First-principles data

elementary step BHF2* + * → BHF* + F* on Ir(111) / rev-vdW-DF2 (remark: this method missed its lab check; the path may rise further; only an estimate, as no saddle converged; a reactant or product has no intact minimum; further bonds break past the saddle) / energy of the transition state relative to the gas-phase reactant -0.18 eV
gas-phase reaction WO(OtBu)4 → WO(OH)(OtBu)3 + Me2C=CH2 / ωB97M(2)//ωB97M-V (remark: not checked against measurements) / activation enthalpy at 298 K (one step) 191.5 kJ/mol
gas-phase dissociative ionization e⁻ + NHiPr → MeCH=NH + CH3⁺ + 2 e⁻, parent molecule: isopropylaminyl radical / ωB97M-V//ωB97X-D3(BJ) (remark: not checked against measurements) / thermochemical threshold energy at 0 K 10.44 eV
elementary step CCHCHCHC(C)CHC* → CCHC(C)CHCHCC* + H* on CO-covered Ru(0001) with 3.9 preadsorbed CO per nm², lateral cell area: 1.02 nm² / RPBE//rev-vdW-DF2 (remark: the barrier may be too high, as the path starts above the reactants' lowest state) / activation barrier from the adsorbed reactant 1.66 eV / reverse activation barrier from the separately adsorbed products 1.08 eV / energy of the transition state less that on the clean surface, both relative to the gas 0.82 eV
CuAu-I Ga0.5Al0.5As, Pt replacing Ga (Pt_{Ga}), ordered alloy, chemical potentials referenced to the elemental phases / HSE (remark: a hybrid suits this metal reservoir poorly; not checked against measurements) / formation energy with Fermi level in mid gap 2.02 eV / most stable charge with Fermi level in mid gap -1 e / formation energy with Fermi level at valence band top (charge +1) 1.79 eV / formation energy with Fermi level at valence band top (charge 0) 2.12 eV / formation energy with Fermi level at valence band top (charge -1) 2.94 eV / formation energy with Fermi level at valence band top (charge -2) 4.44 eV
H-terminated Si(111) (one H per surface Si atom), etch step (*Si)3Si• + CF3I(g) → (*Si)3SiI + CF3(g) (the dangling bond taking I from CF3I), 1.15 nm² slab model / r2SCAN+rVV10 / zero-point correction to the activation barrier (from the adsorbed state) -0.02 eV / zero-point correction to the transition-state energy (relative to the separated reactants) -0.02 eV / zero-point correction to the adsorption energy before reaction 0 eV / zero-point correction to the reaction energy (from the separated reactants to the separated products) -0.02 eV
clean W(110) surface, MoCl5 adsorbed on a full inhibitor layer of thiophene (bound by thiophene → C4H4S*; 2.7 per nm²), 1.48 nm² supercell, gas pressure 10 Pa / transition-state theory on optB88-vdW//r2SCAN+rVV10 (remark: not checked against measurements; the adsorbed precursor is ionized, so this holds only at about one per cell; with estimated vibrations) / log10 of the equilibrium fractional coverage by the intact molecule, ignoring reactions (400 °C) -1.0
Pt11Zr9 (I4/m), DFT-r2SCAN optimised crystal structure / r2SCAN + SOC + Boltzmann transport with a constant mean free path (remark: the same calculation in r2SCAN missed its lab check; the mean Hall coefficient's sign depends on the scattering that is assumed) / ordinary weak-field Hall coefficient at 295 K (negative if electron-like) (field along a) -1.03 ×10⁻¹⁰ m³/C / ordinary weak-field Hall coefficient at 295 K (negative if electron-like) (field along c) -1.95 ×10⁻¹⁰ m³/C / ordinary weak-field Hall coefficient at 295 K (negative if electron-like) (averaged over directions) -1.34 ×10⁻¹⁰ m³/C
clean Cu(100) surface, recoil ejection of Cu from the surface, outermost Cu atom (8 Cu–Cu bonds to the surface) given a recoil energy of 5.133 eV along the outward normal, 1.01 nm² cell, 0 K, single trajectory / r2SCAN molecular dynamics (remark: may be off, as the trajectory didn't conserve energy well) / magnetic moment within the Cu's atomic spheres (at 14.52 fs) 0.00 μB / magnetic moment within the Cu's atomic spheres (at 26.84 fs) 0.00 μB / magnetic moment within the Cu's atomic spheres (at 43.21 fs) 0.00 μB / magnetic moment within the Cu's atomic spheres (at 61.96 fs) 0.00 μB / magnetic moment within the Cu's atomic spheres (at 80.26 fs) 0.00 μB / magnetic moment within the Cu's atomic spheres (at 106.56 fs) 0.00 μB
(Pb, F)-codoped TiO2 in the α-PbO2 structure (1 Pb_Ti + 2 F_O in 8 f.u.), stress-free, lowest-energy arrangement identified / GGA-PBEsol (remark: the same calculation in r2SCAN+rVV10 missed its lab check; the α-PbO2-type cell is partly reconstructed; functionals give different forms of the α-PbO2-type cell; these methods wrongly put other TiO2 phases below rutile; the α-PbO2-type cell's phonons weren't tested) / energy relative to the rutile phase 29.2 meV per formula unit
third intermediate in the aqueous cleavage of the B-N bond of B(OH)2-NHBH2 (a cluster model of boron nitride) by H3PO4, 3 further explicit waters, etchant at 1 mol/L, associative path; at this point: adduct / ωB97M-V/SMD//B3LYP-D4 / B-N Wiberg bond order (bond to the leaving group) 0.51 / intrinsic atomic orbital charge on the central B 0.87 e / intrinsic atomic orbital charge on the leaving N -0.75 e
ferroelectric lithium metaniobate, N replacing O (N_{O}), dopant-favourable growth limit, (Δμ_N, Δμ_O) = (-1.03, -3.54) eV with respect to the elements / r2SCAN with HSE06 band edges (remark: an unsure finite-size correction; not checked against measurements) / formation energy with Fermi level at valence band top (charge +5) -7.82 eV
surface Si vacancy on Si-terminated TiSi2(111) (C54 structure), top atoms shifted to the lowest form found in the cut's own cell, with a the shortest axis and c the longest / r²SCAN (remark: not checked against measurements; its lowest form is 2 × Si vacancy plus Si adatom; a lower path may exist; a lower form of the defect may exist; the path runs obliquely to this direction) / Vineyard attempt frequency (along [-110]) 100 THz / magnitude of the saddle's imaginary frequency (along [-110]) 3.2 THz
Zr-doped SnO2 (P42/mnm, 6.25% of Sn sites substituted, 1.7×10²¹ cm⁻³), periodic array of neutral dopants, at the undoped r2SCAN lattice, site symmetry mmm / r²SCAN (remark: not checked against measurements) / mean nearest-neighbor distance of Zr 2.090 Å / shortest nearest-neighbor distance of Zr 2.087 Å / longest nearest-neighbor distance of Zr 2.092 Å / displacement of Zr from the lattice site 0.00 Å / mean nearest-neighbor distance of the replaced atom in the undoped host 2.064 Å
isolated Zr⁰–Rh⁰ atom pair, spin treatment: unrestricted, state: lowest found / scalar-relativistic ωB97M-V (remark: unlike r2SCAN's) / net number of unpaired spins (0.45 Å apart) 1 / net number of unpaired spins (0.5 Å apart) 1
amorphous indium gallium zinc oxide with an atomic ratio of In:Ga:Zn = 1:3:6, O atom (bonded to 1 In, 1 Ga and 2 Zn; 3.76 Å from the defect) at interstitial H (charge -1; as a hydroxyl; nearest metals Ga at 2.3 Å, Zn at 2.4 Å, Zn at 2.7 Å, Zn at 2.8 Å and In at 3.0 Å) / HSE06 on r2SCAN geometries (remark: such values missed their lab check; a learned potential made the glass; metals trap two of the electrons, and in HSE06 such forms are almost never as stable as charge +1; the sign means little, as η is near 1) / quadrupole coupling C_Q of ¹⁷O -1.38 MHz
PtCd (P4/mmm), r2SCAN structure / r2SCAN + SOC / mean Fermi velocity 11.4 ×10⁵ m/s
reaction MoH(Cp)* → Mo(Cp)* + H* on Mo(110) / r2SCAN+rVV10//rev-vdW-DF2 (remark: this method puts whole depositions too far uphill) / reaction energy (each species adsorbed separately) 0.04 eV
hexafluoroacetylacetone (enol) adsorbed on chlorinated monoclinic HfO2(-111), with 2.3 terminal Cl and 6.9 bridging Cl per nm², molecular adsorbate, areal density 0.76 nm⁻² / r2SCAN+rVV10 / shortest nonbonded distance from adsorbate C to surface Cl 3.31 Å / largest change in C-F bond length on adsorption 0.026 Å
bare TiN(100), C atom (in C3H9Si; bonded to 3 H and Si; one of 3 alike) of the adsorbed product of the step SiMe3Cl → SiMe3* + Cl*, coverage 0.86 per nm² / PBEsol ΔSCF on r2SCAN+rVV10 geometries (remark: its lab check passed, but had no case like this; the product may have lower forms) / core-level C 1s binding energy (from the Fermi level, calibrated to one measured line) 285.07 eV
added fluorine atom in amorphous Ti35Al15N50, mean of the per-cell values / r²SCAN (remark: not checked against measurements; the glass itself settled at a saddle, which makes this unsure; a most stable site has a host atom moved to another place, and a lower one may have been missed; a learned potential made the glass) / zero-point correction to the activation energy of diffusion -0.01 eV
amorphous In-Zn-O with In:Zn = 1:5, O atom (bonded to 1 In and 3 Zn; 3.15 Å from the defect) at interstitial H (charge -1; as a hydroxyl; nearest metals Zn at 2.4 Å, Zn at 2.5 Å, Zn at 2.5 Å, Zn at 2.5 Å and Zn at 2.6 Å) / r²SCAN (remark: not checked against measurements; a learned potential made the glass; it may ionize in a larger cell; metals trap two of the electrons, and in HSE06 such forms are almost never as stable as charge +1; without the cell's charged background, about 0.2 eV higher per unit of positive charge; with the core hole its sign may differ) / initial-state O 1s binding-energy shift (relative to its element's mean in the defect-free film) -0.08 eV / initial-state O 1s binding-energy shift (relative to the same atom without the defect) 0.20 eV
ordered Sc0.125Al0.875N (Cm), Zn replacing Al (Zn_{Al}), chemically ordered alloy, 2a site, 4 N neighbors, mean bond length 1.91 Å, elemental reservoirs / r2SCAN with HSE06 band edges (remark: not checked against measurements) / formation energy with Fermi level in mid gap 3.16 eV / most stable charge with Fermi level in mid gap -1 e
isolated F⁰–Pb⁰ atom pair, lowest electronic state found, interaction energy divided by the bare nuclear Coulomb repulsion / scalar-relativistic r2SCAN (remark: not checked against measurements) / screening function (0.25 Å apart) 0.168 / screening function (0.3 Å apart) 0.130 / screening function (0.35 Å apart) 0.103 / screening function (0.4 Å apart) 0.0823 / screening function (0.45 Å apart) 0.0668 / screening function (0.5 Å apart) 0.0544